First-principles data

otherwise clean GaN(11-20) surface, reaction H2O(g) + C2H5* → OH* + C2H6(g) (exchange with a surface group; the molecule's H atom bonds to the surface group's C atom, and the rest of the molecule stays on the surface) at a surface Ga atom, H on an adjacent N, 1.14 nm² surface cell
functional: r²SCAN+rVV10
Bader net atomic charge on the reacting C atom, transition state: -0.62 e
Bader net atomic charge on the reacting O atom, transition state: -1.21 e
Bader net atomic charge on the reacting H atom, transition state: 0.43 e

BeO (wurtzite), Mg content 25% of cation sites, unstressed, one Be36Mg12O48 SQS, +P to −P along the lowest unconstrained path located, 48 f.u. switched
functional: r²SCAN+rVV10
average volume per cation in the transition-state structure: 16.04 Å³
ratio of lattice constants c/a at the transition state: 1.600
calculated VBM–CBM gap (at the transition state): 5.99 eV

reaction AlH(CH3)2* → AlH(CH3)* + CH3* on Al/Ni-terminated NiAl(110) precovered with 3.2 PF3 per nm², 0.94 nm² surface supercell
functional: harmonic transition-state theory on RPBE//rev-vdW-DF2
log10 k_fwd (s⁻¹) at 200 °C: 7.9
log10 k_fwd (s⁻¹) at 300 °C: 8.8
log10 k_fwd (s⁻¹) at 400 °C: 9.4
log10(k_rev/s⁻¹) at 300 °C, per site at unit coverages: 6.6
log10 γ (reaction probability per gas-phase collision with the surface, no blocking by the layer, 300 °C): -6.4

6-layer WS2 (stacking AbA, CaC, AbA, BcB, AbA, BcB), stacking written from the bottom layer up, anion sites capitalized
functional: r²SCAN+rVV10
remark: not checked against measurements
mean electrostatic potential at the atomic positions in layer 5 referenced to that in layer 4 (bottom layer counted first): 53.9 mV
interlayer electron transfer from layer 4 up to layer 5: -1.73 ×10¹² cm⁻²
mean electrostatic potential at the atomic positions in layer 6 referenced to that in layer 5 (bottom layer counted first): -60.3 mV
interlayer electron transfer from layer 5 up to layer 6: 1.72 ×10¹² cm⁻²

the reaction Mo((CH3)3CN)2(N(CH3)2)2* → Mo((CH3)3CN)2(CH3NCH2)(N(CH3)2)* + H* on Mo(110) precovered with 14.3 Zn per nm², 1.75 nm² cell
functional: harmonic transition-state theory on r²SCAN+rVV10//rev-vdW-DF2
remark: the same calculation in rev-vdW-DF2 missed its lab check on clean surfaces' barriers; may be too fast, as any rise to the separated fragments isn't counted
log10 k_fwd (s⁻¹) at 200 °C: -1.8
log10 k_fwd (s⁻¹) at 300 °C: 1.0
log10 k_fwd (s⁻¹) at 400 °C: 3.0
log10 of the reactive sticking coefficient at 300 °C: -6.7

Co_i in amorphous Ge2As3Se5, -1 charge state, Fermi level at the middle of the gap, averaged over supercells using the most stable site in each
functional: DD-PBE0 on r²SCAN geometries
remark: not checked against measurements; a learned potential made the glass; the guest binds to a flaw of the glass in some cells
solution energy relative to a free Co atom: -3.74 eV

wurtzite AlN [P63mc], S on N's site, net spin 0 μB at charge +1 and 1 μB at charge 0
functional: r2SCAN meta-GGA
remark: from an extrapolated curve; such barriers missed their lab check, and real ones can be far lower
height of the crossing point above the initial-state minimum in the configuration coordinate diagram, electron capture at q = +1: 0.21 eV
Marcus barrier height for electron trapping at the defect with charge +1: 0.21 eV
Eb (Marcus), hole capture, q = 0: 2.15 eV

barium-doped HfO2 in the polar Pca2_1 phase, Ba on 6.25% of cation sites with compensating V_O on 3.12% of O sites, (001) film with εxx = εyy = 0% in the film plane, one Hf30Ba2O62 SQS supercell, homogeneous reversal via space group Pbcm, O atoms traversing the cation planes
functional: r²SCAN+rVV10
remark: not checked against measurements
ferroelectric switching barrier: 141.4 meV per formula unit
ΔE(reversed − initial), same dopant site occupancy: 0.0 meV per formula unit
Ps = ΔP/2 along the c axis: 61.1 μC cm⁻²

zinc-blende ZnSe [F-43m], V_Zn-N_Se associate, charge -2, C3v symmetry, local vibrational mode: the highest of 2, 2-fold degenerate
functional: r2SCAN meta-GGA
mode frequency (harmonic): 560 cm-1
harmonic mode frequency ω (64-site supercell, Brillouin zone sampled at one point): 562 cm-1
harmonic frequency ω with nitrogen-15 substituted for the defect's nitrogen-14 atom: 542 cm-1

diniobium nitride [P-31m], vacancy-mediated migration of Ir, on the Nb sublattice, in a pair with one Nb vacancy
functional: r2SCAN meta-GGA
QTAIM (Bader) net atomic charge of Ir at the saddle point: -0.55 e
Ir magnetic moment at the saddle point: 0 Bohr magnetons
relaxation volume at the saddle point: -4.8 Å³
shortest Ir–N separation in the transition-state geometry: 2.07 Å

proton-transfer transition state of the gas-phase ligand exchange ReF6 + (CH3)2NNH2 → Re(CH3N(CH3)NH)F5 + HF, reaction path with 2S+1 = 2
functional: ωB97X-D3(BJ)
H···F separation in the nascent bond: 1.20 Å
Mayer bond order of the forming H-F bond: 0.44

amorphous In-Ga-Zn oxide (In:Ga:Zn = 3:2:1), Ga atom (bonded to 5 O at 1.83 to 2.22 Å) (the lower in coupling of 2 such), defect-free, quenched sample 4
functional: r²SCAN with semicore states
remark: such values missed their lab check; a learned potential made the glass
⁷¹Ga C_Q: -25.5 MHz

bare tetragonal SrTiO3(001), TiO2-ended, ordered monolayer of the carboxylic acid C9H18O2 (R-COOH → RCOO* + H*, R = octyl, H* on a surface anion), 4.95 molecules per nm², 3 per cell
functional: rev-vdW-DF2
remark: not checked against measurements
monolayer formation energy per molecule from the uncoated substrate and the vapor (negative values favorable): -2.33 eV
energy change per unit area on reaction of the gas with the uncoated surface (negative if energy is released): -11.6 eV/nm²

amorphous gallium zinc oxide with an atomic Ga:Zn ratio of 1:5, H that isn't a hydroxyl's at an O vacancy holding one H (charge 0; with one electron trapped on metals)
functional: HSE06 on r²SCAN geometries
remark: not checked against measurements; a learned potential made the glass; such forms are almost never the stable ones; most sites may ionize in a larger cell; some sites aren't minima in HSE06
mean ¹H A_iso over 25 sites: 63 MHz
A_iso(¹H) (min. of 25 sites): 3.0 MHz
maximum ¹H Fermi contact term among 25 sites: 205 MHz
1σ spread in A_iso(¹H) across 25 sites: 65 MHz
isotropic ¹H hyperfine constant averaged over the 4 sites coordinated by 1 Ga and 1 Zn: 90 MHz
¹H isotropic hfc, mean over 15 sites where it bonds to 2 Zn: 63 MHz

Ta(NMe2)5 adsorbed on hydroxylated hexagonal La2O3(0001), with 10.0 OH per nm², not dissociated, surface concentration 0.83E14 cm-2
functional: r²SCAN+rVV10
remark: one of several forms of this termination; the surface is metastable, as it has a lower form; a bond of the surface opens
shortest adsorbate–surface Ta–O distance: 2.14 Å
shortest hydrogen bond donated by surface O-H groups, H···N distance: 2.03 Å
largest change in Ta-N bond length on adsorption: 0.109 Å
largest change in C-N bond length on adsorption: -0.024 Å
largest change in C-H bond length on adsorption: 0.021 Å

post-reaction adduct of the vapor-phase protonolysis Zr(N(CH3)2)4 + N2H4 → Zr(N(CH3)2)3(NH2NH) + HN(CH3)2, 2S+1 = 1
functional: PBE0-D3(BJ)//ωB97X-D3(BJ)
remark: not checked against measurements
ΔH(298 K) relative to separated reactants: -77.6 kJ mol⁻¹

ordered Hf0.5Zr0.5O2 [Pc], Ti_Hf-F_O associate, polar orthorhombic phase, Hf and Zr in alternate (001) planes, charge -1, spin 1, on the O site with 2 Hf and 1 Zr at a mean 2.11 Å, about C1 symmetry, nucleus: Ti with 6 O at 2.16 to 2.40 Å and 1 F at 2.19 Å, part of the defect and with the most spin
functional: DD-PBE0 on HSE06 geometries
remark: transition-metal guests' couplings missed their lab check; much of the isotropic part may be the PAW potential's error; the orbital term is left out, and may be large
⁴⁷Ti Fermi contact term a_iso: 40.7 MHz

amorphous indium zinc oxide with an atomic In:Zn ratio of 1:2, Zn atom (bonded to 4 O; to 5 O without the defect; 2.33 Å from the defect) at an O vacancy holding one H (charge +1; as H on metal; the missing O was bonded to 2 In and 2 Zn; nearest metals Zn at 1.9 Å, In at 2.0 Å, Zn at 2.3 Å, In at 2.4 Å and Zn at 3.3 Å)
functional: HSE06 on r²SCAN geometries
remark: such values missed their lab check; a learned potential made the glass
⁶⁷Zn quadrupole coupling C_Q (eQV_zz/h): 20.3 MHz

gaseous ScCp2(SH), name: bis(cyclopentadienyl)(sulfanyl)scandium
functional: ωB97M-V//ωB97X-D3(BJ)
contribution of scandium 3d atomic orbitals to the molecular orbital holding the excess electron in the relaxed anion: 63 %
contribution of carbon 2p atomic orbitals to the molecular orbital holding the excess electron in the relaxed anion: 12 %
contribution of scandium 4s atomic orbitals to the molecular orbital holding the excess electron in the relaxed anion: 11 %
portion of the geometry-optimised anion's extra-electron orbital falling outside the shells occupied in the free atoms: 13 %
RMS radius of the excess-electron orbital in the relaxed anion: 1.7 Å

amorphous In-Ga-Zn oxide (In:Ga:Zn = 1:2:1), Ga atom (bonded to 4 O; 3.49 Å from the defect) at an O vacancy holding one H (charge -1; as H on metal; the missing O was bonded to 1 In, 1 Ga and 1 Zn; nearest metals Ga at 1.8 Å, Zn at 2.1 Å, In at 2.6 Å, Zn at 3.0 Å and Ga at 3.2 Å)
functional: r2SCAN meta-GGA
remark: such values missed their lab check; a learned potential made the glass; it may ionize in a larger cell; metals trap two of the electrons, and in HSE06 such forms are almost never as stable as charge +1
⁷¹Ga C_Q: 22.2 MHz
electric field gradient asymmetry parameter: 0.15

Al4Sb3As [P-43m], F on Sb's site, an ordered alloy
functional: r²SCAN+rVV10
shortest F–Al separation, defect charge 0: 1.88 Å
F dopant offset from the lattice site at q = 0: 1.40 Å
shortest F–Al separation, defect charge -2: 1.79 Å
F dopant offset from the lattice site at q = -2: 1.36 Å

amorphous multicomponent oxide with In, Ga and Zn cations in a mole ratio of 1:4:1, O atom (bonded to 2 Ga and 1 Zn at 1.87 to 1.93 Å), defect-free, melt-quenched sample 3
functional: r²SCAN with semicore states
remark: such values missed their lab check; a learned potential made the glass; the sign means little, as η is near 1
¹⁷O QCC (C_Q): 4.51 MHz

amorphous indium zinc oxide with an atomic In:Zn ratio of 5:1, In atom (bonded to 5 O; 3.90 Å from the defect) at an O vacancy (charge +2; the missing O was bonded to 3 In; nearest metals In at 2.2 Å, In at 2.4 Å, In at 2.7 Å, Zn at 2.9 Å and In at 3.4 Å)
functional: LAK on r²SCAN geometries
remark: such values missed their lab check, which had only other elements; a learned potential made the glass
QCC C_Q for In-115: 206 MHz

NH2NH adsorbed on the Rh(100) surface
functional: rev-vdW-DF2
remark: this method missed its lab check
formation energy w.r.t. NH3(g) + H2(g): 0.35 eV

an uncharged 180° domain wall in an SnS-type monolayer of PbGeSe2 (Ge and Se above, Pb and Se below), started between two rows, two walls per 10 cells
functional: r²SCAN+rVV10
remark: not checked against measurements; the wall may be at a saddle, and functionals differ widely
domain wall formation energy (< 0 when stripe domains are lower in energy): 62.48 meV/Å
wall width (steepest-slope definition, between rows): 3.8 Å
maximum polar displacement within a domain as a fraction of the single-domain value: 1.07

[Cu(CH2N5)2(H2O)3] = [Cu(CH2N5)2(OH)(H2O)2]⁻ + H⁺ in aqueous solution, ligand, in any protonation state: 5-aminotetrazolate
functional: LC-ωPBE-D3(BJ)/SMD//B3LYP-D4 with no outer waters and a literature proton hydration energy
remark: the same calculation in ωB97M-V/SMD missed its lab check; the method's mean absolute error on like measurements is 4.1 log units
pK_a at 25 °C: 9.5

diamond cubic silicon, Li_i-Pt_Si associate, charge state -1, S = 1, approximately Cs symmetry
functional: DD-PBE0 on HSE06 geometries
remark: the ground state is unsure; sensitive to the k-mesh
net spin magnetization summed over all Li sites: 0.04 electrons
net spin magnetization summed over all Pt sites: 0.44 electrons
net spin magnetization summed over all Si sites: 1.52 electrons

β-silicon nitride, Si_N-Mg_Si associate, N site, CN = 3 (Si), d_avg = 1.73 Å, M = 1 μB (q = 0), 0 μB (q = -1), metastable at q = -1
functional: DD-r²SCAN + one-dimensional multiphonon theory with HSE06 coupling
remark: such values missed their lab check badly, and real capture can be far faster
direct non-radiative multiphonon capture cross-section for electrons at room temperature, defect initially in charge state 0: 8e-21 cm²

amorphous multicomponent oxide with In, Ga and Zn cations in a mole ratio of 1:3:6, O atom (bonded to 2 Ga and 1 Zn; 2.91 Å from the defect) at an O vacancy holding two H (charge +2; as one H on metal and a hydroxyl; the missing O was bonded to 1 Ga and 3 Zn; nearest metals Ga at 1.6 Å, Zn at 2.1 Å, Zn at 2.1 Å, Zn at 2.6 Å and In at 3.4 Å)
functional: LAK on r²SCAN geometries
remark: such values missed their lab check; a learned potential made the glass
¹⁷O QCC (C_Q): 4.45 MHz

copper [Fm-3m], (100) cleavage with Ge replacing Cu atoms at the fracture plane, Γ_Ge = 3.92 nm⁻² (1 per 4 primitive 2D cells), cell charge q = 0, cleaved between atomic planes spaced by 1.79 Å
functional: r²SCAN+rVV10 on r²SCAN geometries
remark: not checked against measurements
relaxed W_sep (total for the two surfaces): 3.57 J/m^2

amorphous gallium zinc oxide with an atomic Ga:Zn ratio of 2:1, Ga atom (bonded to 4 O; 2.74 Å from the defect) at interstitial H (charge -1; as a hydroxyl; nearest metals Zn at 2.3 Å, Ga at 2.4 Å, Ga at 2.5 Å, Ga at 2.7 Å and Ga at 2.8 Å)
functional: HSE06 on r²SCAN geometries
remark: such values missed their lab check; a learned potential made the glass; metals trap two of the electrons; includes a lasting rearrangement of the glass
⁷¹Ga C_Q: 31.1 MHz

Se substituted for the threefold-coordinated N of a dangling bond backed by three Ga, near the interface of Si3N4 with the polar faces of Al0.25Ga0.75N, d = 1.0 Å into Al0.25Ga0.75N, interface 2: N-polar Al0.25Ga0.75N(000-1)/Si3N4
functional: HSE06 hybrid DFT
remark: one site in one model; this method missed its lab check
isotropic hyperfine coupling constant A_iso of the 14N nucleus with the most spin density, charge state +1: 49.7 MHz